[r²SCAN] La6Ir2PtNi in R3, Pd substituting for Pt, 1 in 4: average DOS within approximately ±0.4 eV of the Fermi level = 0.737 states/eV per atom